Simulation summary

formula; symmetry; system; functional; remark; result
near-interface V_O(H)_2 defect in the SiO2/4H-SiC(11-20) stack; -; in the amorphous SiO2, 0.6 Å away from interface 1; HSE06; one site in one model; total spin magnetization in charge state -2 0.00 μ_B
In-Ga-O in the amorphous phase (In:Ga at. ratio 1:5); -; "O atom (bonded to 3 Ga; 2.02 Å from the defect) at an O vacancy (charge 0; the missing O was bonded to 3 Ga; nearest metals Ga at 1.5 Å, Ga at 1.6 Å, Ga at 2.1 Å, Ga at 3.3 Å and Ga at 3.4 Å)"; r2SCAN; "not checked against measurements; a learned potential made the glass; with the core hole its sign may differ"; "initial-state oxygen 1s core-electron binding energy minus its mean value in the film without defects 0.17 eV; initial-state contribution to the O 1s binding energy shift, referenced to the same atom with no defect present 0.34 eV"
amorphous Ga2O3; -; "O atom (bonded to 3 Ga; 1.94 Å from the defect) at interstitial H (charge +1; as a hydroxyl; nearest metals Ga at 2.3 Å, Ga at 2.4 Å, Ga at 2.7 Å, Ga at 2.7 Å and Ga at 3.0 Å)"; r2SCAN; "such values missed their lab check; a learned potential made the glass"; "¹⁷O quadrupolar coupling constant C_Q 4.98 MHz; asymmetry parameter η of the electric field gradient tensor 0.43"
Si2N2O; Cmc21; B on Si's site next to O on N's site, charge +1, spin 1/2, about C1 symmetry, nucleus: Si with 1 O at 1.60 Å and 3 N at 1.69 to 1.82 Å, 1.82 Å from the atom with the most spin; HSE06; the isotropic part lacks core polarization; "isotropic ²⁹Si hyperfine parameter A_iso 24.6 MHz; anisotropic HF interaction constant b for ²⁹Si (defined by A∥ = a + 2b) 0.33 MHz"
diamond cubic Si; Fd-3m; S on Si's site next to Se on Si's site, in its lowest form at each charge; HSE06; -; "lowest principal value of the force dipole tensor at defect charge q = +1, Fermi level at the top of the valence band (positive when it dilates the crystal) -1.0 eV; P_2 (principal elastic dipole components ordered P_1 ≤ P_2 ≤ P_3, positive = expansive), q = +1, E_F = E_VBM -1.0 eV; largest elastic dipole eigenvalue at charge +1, Fermi energy at the valence-band maximum (positive if the lattice expands) 10.7 eV"
amorphous indium gallium zinc oxide with an atomic ratio of In:Ga:Zn = 2:1:3; -; In atom (bonded to 5 O at 2.05 to 2.27 Å), undefected host, quenched structure no. 3; LAK on r²SCAN geometries; "such values missed their lab check, which had only other elements; a learned potential made the glass"; nuclear quadrupole interaction constant C_Q(¹¹⁵In) -138 MHz
pristine TiN(100); -; one impact of a neutral 5 eV H atom, 0° (normal) incidence, 1.08 Å from N at the surface top and 1.12 Å from Ti 0.2 Å below the top, 0 K, depth below the topmost host atom, negative for positions above it; r²SCAN molecular dynamics; "the total energy wasn't well conserved; one trajectory, not a mean; leaves out the loss to the electrons, which may be larger"; "potential energy change at 0.3 fs -0.49 eV; potential energy change at 2.2 fs -0.85 eV; potential energy change at 4.1 fs -0.97 eV; potential energy change at 6 fs 0.72 eV; potential energy change at 8.7 fs 1.58 eV; potential energy change at 11.2 fs 1.60 eV"
α-quartz SiO2; P3221; Ga on Si's site next to S on O's site, charge 0, spin 1/2, about C1 symmetry, nucleus: O with 2 Si at 1.62 Å, 3.08 Å from the atom with the most spin; DD-PBE0 on HSE06 geometries; -; "a_iso(¹⁷O) -12.2 MHz; axial component of the ¹⁷O hyperfine tensor, (A∥ − A_iso)/2 -3.09 MHz; C_Q(¹⁷O) -5.50 MHz; ∫(ρ↑ − ρ↓) dV over the atom's Voronoi cell 0.023 electrons"